{"formula": "CsBeVO4", "sg": "F-43m", "xc": "r²SCAN+rVV10", "maximum phonon frequency ω_max at the Gamma point (no NAC) [1/cm]": 983, "Raman shift of the strongest line from 120 to 400 cm⁻¹ [1/cm]": 353, "scattering efficiency S of the strongest band at Raman shifts from 120 to 400 cm⁻¹ [10⁻⁹ per cm and steradian]": 212.1, "combined scattering efficiency of all Raman peaks from 120 to 400 cm⁻¹ (longitudinal optical phonons omitted) [10⁻⁹ per cm and steradian]": 212.1, "Raman area ratio A_peak/A_total (strongest peak within 120–400 cm⁻¹ over full spectrum) [%]": 37}
{"formula": "nisbite (nickel diantimonide)", "xc": "r2SCAN meta-GGA", "solar absorptance αs (flat surface) [%]": 39, "Q_LSP (−ε′/ε″) at 300 nm": 0.70, "reflectivity R(λ = 300 nm) [%]": 60, "luminous transmittance in daylight (10 nm film) [%]": 12, "absolute reflectance anisotropy between polarizations at 300 nm [points]": 5}
{"formula": "In4Sr", "sg": "I4/mmm, tetragonal", "xc": "DFT (PBEsol)", "magnetic moment per atom [μB per atom]": 0.00}
{"formula": "nickel hydride", "sg": "Fm-3m, cubic", "xc": "r2SCAN meta-GGA", "maximum phonon frequency ω_max at the Gamma point (no NAC) [1/cm]": 543, "minimum optical vibrational frequency [1/cm]": 543, "frequency of H vibrating in phase with its periodic images [1/cm]": 538}
{"formula": "SnCdNa2S4", "sg": "I-42m, tetragonal", "xc": "r²SCAN, of the electrons alone, at long wavelengths", "real part of the refractive index": 2.028, "optical birefringence": 0.188}
{"formula": "InBiSe2", "sg": "R-3m, rhombohedral", "xc": "r²SCAN+rVV10", "formation energy from the elements [eV atom⁻¹]": -0.43}
{"formula": "SnLi", "sg": "Pm-3m, cubic", "xc": "r²SCAN+rVV10, for the best-conducting or the mean polarisation", "ħω_p of the lowest plasmon (most conductive polarisation or polarisation average) [eV]": 13.82}
{"formula": "ordered ReSe0.75S1.25", "sg": "P1, triclinic", "xc": "r²SCAN with spin-orbit coupling", "valence-band-edge spin splitting calculated with r²SCAN [meV]": 36, "CBM spin splitting (r2SCAN) [meV]": 2, "Rashba parameter at the conduction band minimum (r2SCAN) [eV Å]": 0.08, "single-axis share of the spin texture at the conduction band minimum in r²SCAN [%]": 77, "overall single-axis fraction of the CBM spin texture (r2SCAN) [%]": 77}
{"formula": "Zn2Si2O9B2", "sg": "P2_1, monoclinic", "xc": "r²SCAN, of the electrons alone, at long wavelengths", "optical birefringence": 0.095, "real part of the refractive index": 1.582}
{"formula": "SnP2S6", "sg": "Fdd2", "xc": "r²SCAN+rVV10", "mass per unit volume [g/cm3]": 2.68, "formation energy with respect to competing phases [meV atom⁻¹]": 30, "cohesive energy [eV atom⁻¹]": 3.57}
{"formula": "B2 InPd", "case": "wavelength: 800, thickness: 10", "xc": "PBEsol, from the optical spectrum", "intraband plasma frequency [eV]": 7.79}
{"formula": "PtCo2CaO6", "sg": "Cmmm, orthorhombic", "xc": "r2SCAN meta-GGA", "mass per unit volume [g/cm3]": 7.31, "formation energy with respect to competing phases [meV atom⁻¹]": 83, "cohesive energy [eV atom⁻¹]": 4.91, "total DOS at the Fermi energy [per eV per atom]": 0.35}
{"formula": "AlB2-type niobium diboride", "sg": "P6/mmm, hexagonal", "xc": "DFT (PBEsol)", "logarithmically averaged phonon energy ħω_log [meV]": 33.0, "London penetration depth λL in the clean limit [nm]": 30, "superconducting coherence length in the clean limit [nm]": 80, "superconducting gap anisotropy on the Fermi surface [%]": 50, "twice the first moment of the Eliashberg function α²F(ω) [meV²]": 1462}
{"formula": "HgMgBa", "sg": "P4/nmm, tetragonal", "xc": "anisotropic Eliashberg theory in PBEsol", "superconducting critical temperature Tc (anisotropic Migdal–Eliashberg) [K]": 0.3}
{"formula": "Cd2Ge3O8", "sg": "C2/m, monoclinic", "xc": "r2SCAN meta-GGA", "mass per unit volume [g/cm3]": 6.41, "formation energy with respect to competing phases [meV atom⁻¹]": -4, "cohesive energy [eV atom⁻¹]": 4.50}
{"formula": "dinickel boride", "sg": "Fm-3m, cubic", "xc": "phonons alone in r²SCAN, at 300 K", "electron MFP at 300 K from r²SCAN [nm]": 16.9}
{"formula": "Si2CN4", "sg": "Aea2, orthorhombic", "xc": "r²SCAN+D4", "formation energy from the elements [eV atom⁻¹]": -0.81}
{"formula": "Ga2InAsTe3", "sg": "Cm, monoclinic", "xc": "r²SCAN+rVV10", "mass per unit volume [g/cm3]": 5.64, "formation energy with respect to competing phases [meV atom⁻¹]": 37, "cohesive energy [eV atom⁻¹]": 3.13}
{"formula": "CsYCdSe3", "sg": "Cmcm", "xc": "r²SCAN+rVV10", "conduction-band effective mass [mₑ]": 0.60}
{"formula": "TlAsS4", "sg": "Pnc2, orthorhombic", "xc": "HSE06 hybrid DFT", "theoretical band gap [eV]": 1.05}
{"formula": "ZnMoTi2C2", "sg": "P-3m1, trigonal", "xc": "r2SCAN meta-GGA", "magnetic moment per atom [μB per atom]": 0.00}
{"formula": "A15 HgTi3", "sg": "Pm-3n, cubic", "xc": "DFT (PBEsol)", "logarithmically averaged phonon energy ħω_log [meV]": 20.9, "twice the first moment of the Eliashberg function α²F(ω) [meV²]": 160}
{"formula": "InSc2H2", "sg": "I4/mmm, tetragonal", "case": "element: In", "xc": "r²SCAN, harmonic", "frequency of the lowest-lying optic mode at the Brillouin-zone centre (r²SCAN, imaginary taken as negative) [1/cm]": 156, "ω_max(Γ) (r2SCAN, no LO-TO splitting) [1/cm]": 1187, "minimum r2SCAN phonon frequency at cell-doubling zone-boundary points (negative if imaginary) [1/cm]": 68, "softest unstable phonon frequency calculated with the r2SCAN functional (negative, or 0 if there is none) [1/cm]": 0, "highest frequency in the r²SCAN phonon dispersion [1/cm]": 1199, "first moment of the normalized r2SCAN phonon density of states [1/cm]": 541}
{"formula": "W2BeB2", "sg": "Immm", "xc": "r2SCAN meta-GGA", "magnetic moment per atom [μB per atom]": 0.00}
{"formula": "BaCu6As2", "sg": "P4/mmm", "xc": "r2SCAN meta-GGA", "solar absorptance αs (flat surface) [%]": 48, "Q_LSP (−ε′/ε″) at 555 nm": 0.01, "reflectivity R(λ = 555 nm) [%]": 48, "luminous transmittance in daylight (10 nm film) [%]": 35, "absolute reflectance anisotropy between polarizations at 555 nm [points]": 18, "intermediate-to-maximum principal plasma frequency ratio": 1}
{"formula": "Na7H2P3O12", "sg": "Pmn2_1, orthorhombic", "xc": "r2SCAN meta-GGA", "theoretical band gap [eV]": 4.23}
{"formula": "PbAg2Br4", "sg": "I4/mmm, tetragonal", "case": "compare: mixture", "xc": "RPBE against the same mixture", "RPBE energy relative to the mixture of competing phases [meV atom⁻¹]": 34}
{"formula": "IrLi5Ge2", "sg": "P-4m2, tetragonal", "xc": "PET-MAD, harmonic, on a structure that the potential relaxed and DFT didn't", "wavenumber of the lowest-lying q = 0 optical phonon computed with an ML potential (negative for an unstable mode) [1/cm]": 79, "highest zone-centre mode wavenumber from an ML force field neglecting LO/TO splitting [1/cm]": 448, "minimum phonon frequency over cell-doubling q-points with a machine-learned interatomic potential (negative values denote imaginary frequencies) [1/cm]": 37, "MLIP minimum phonon frequency ω_min (negative if imaginary, otherwise 0) [1/cm]": 0, "MLIP maximum phonon frequency [1/cm]": 464, "⟨ωph⟩ (ML potential) [1/cm]": 256}
{"formula": "ZrNaHO2", "sg": "P4mm, tetragonal", "xc": "r²SCAN+rVV10", "mean atomic volume [Å³/atom]": 13.4}
{"formula": "La5Pb3C", "sg": "P63/mcm", "xc": "DFT (PBEsol)", "magnetic moment per atom [μB per atom]": 0.00}
{"formula": "ThLi2KP2", "sg": "P-3m1, trigonal", "xc": "r2SCAN meta-GGA", "magnetic moment per atom [μB per atom]": 0.00}
{"formula": "BaZn2V2O8", "sg": "P-3", "xc": "r2SCAN meta-GGA", "mean atomic volume [Å³/atom]": 16.7}